First-principles data

Q: What does r2SCAN with HSE06 band edges give for a substitutional W impurity at the Hf site in monoclinic HfO₂ (remark: such peaks were too low in GaN)?
A: The PL peak position for radiative electron capture by the +2 charge state is 2.11 eV.

Q: What does r2SCAN with HSE06 band edges give for a substitutional O impurity at the N site in β-Si₃N₄ (P6₃/m, #176) (on the 2c site with 3 Si neighbours at a mean 1.73 Å) (remark: such peaks were too low in GaN; this method missed its lab check on levels)?
A: The emission peak energy for radiative hole capture in charge state -1 is 2.81 eV.